Calculated properties

Within PBE, Be6MnFeCo2Zn6 (space group I-42m) (remark: doubtful: it includes the strain energy of another functional's geometry) is found to have an alloy formation enthalpy from the P-4m2 parent compounds Be3MnCoZn3 and Be3FeCoZn3 of -2.178 meV/atom.